Zr₄As₅P₃ (Pm), +1.5% shear deformation between [010] and [100] | LDA | density of states within about 0.4 eV of the Fermi energy: 0.189 states/eV per atom | E(ε) − E(0): 1.505 meV/atom | σ_shear: 1.818 GPa
TiNbRuCo (P4mm) | PET-OMat-S (machine-learned potential) | polycrystalline shear modulus in the Voigt-Reuss-Hill approximation: 72.71 GPa | VRH Young's modulus: 193.0 GPa | elastic constant C11: 279.9 GPa | elastic constant C12: 114.3 GPa | elastic constant C13: 153.3 GPa | elastic constant C33: 276.5 GPa
HfTi₃Si₄ (Pm), -4.5% equibiaxial strain in (001), other strain components zero | LDA | density of states within about 0.2 eV of the Fermi energy: 0.270 states/eV per atom | E(ε) − E(0): 81.70 meV/atom | average of the two in-plane principal stresses (tension taken as positive): -21.80 GPa
Ca₂TiVO₆ (P4/mmm), at 3 GPa | PBEsol (remark: doubtful) | magnetic moment per atom: 0.05 μ_B/atom
Sr2ZrRuO6 (I4/m), +1.5% biaxial strain in the (001) plane | MACE-MPA-0 (machine-learned potential) | mean atomic volume: 13.7 A^3/atom
γ-WO₃, (100) plane strained biaxially by +1.2% | PBEsol | E(ε) − E(0): 0.806 meV/atom | average of the two in-plane principal stresses (tension taken as positive): 1.286 GPa
TiNbN₂ (P4/mmm), (001) plane strained biaxially by -0.8% | WC | density of states within about 0.2 eV of the Fermi energy: 0.456 states/eV per atom | Fermi-surface average of vF: 7.895 10⁵ m/s | E(ε) − E(0): 3.066 meV/atom | average of the two in-plane principal stresses (tension taken as positive): -5.916 GPa
Ti₂GaAl (P4/mmm), (001) plane strained biaxially by +2.25% | PBEsol | computed band gap Eg: 0.00 eV